First-principles data

## Cd4ZnSTe4(100) surface (space group Imm2, no. 44), 4.4 Å slab
DFT (PBEsol) results
surface energy: 0.25 J m-2

## La3Ga2Ge4(010) surface (space group C2/m, no. 12), 8.5 Å slab
HISS results
remark: doubtful: it includes the strain energy of another functional's geometry
surface energy: 0.77 J m-2

## YNbSi(100) surface (space group P4/nmm, no. 129), 11.9 Å slab
SOGGA results
remark: doubtful: it includes the strain energy of another functional's geometry
surface energy: 2.04 J m-2

## Cd2OS (space group Cmc21), (110) surface, 3.5 Å film
HSE06 hybrid DFT results
surface energy: 0.28 J m-2

## Be2HgZnS4(010) surface (space group Cm, no. 8), 7.3 Å slab
DFT (PBEsol) results
surface energy: 0.32 J m-2

## Ca2Au6Sb(10-10) surface (space group P-3m1, no. 164), 16.5 Å slab
DFT (PBEsol) results
surface energy: 0.93 J m-2

## TiTaNiAu (space group P4mm), (110) surface, 9.0 Å film
HSE06 hybrid DFT results
remark: doubtful: it includes the strain energy of another functional's geometry
surface energy: 2.17 J m-2

## EuIn2Ir4Ge4 (space group I-42m), (001) surface, 8.7 Å film
HSE06 hybrid DFT results
remark: doubtful: it includes the strain energy of another functional's geometry
surface energy: 1.88 J m-2